DFT results

cobalt nickel antimonide (CoNi2Sb) in P4/mmm, no. 123 by DFT-HSE06 -> electronic DOS in a window of about ±0.4 eV centered on the Fermi energy 0.510 states/eV per atom